Simulation summary

At the LDA (VWN) level, MgHgTe2 (space group P-4m2) (+1% biaxial strain in the (001) plane) shows a computed lowest direct band-gap energy E_dir of 0.431 eV.
At the MGGAC level, SrSiO3 (space group Pm-3m) (-1.6% uniaxial strain along [110]) shows a computed lowest direct band-gap energy E_dir of 5.115 eV.